At the DFT-PBEsol level, CrNi6Sb (P4/mmm) (-1.6% uniaxial strain along [110]) shows a mean transverse strain of 0.484 %.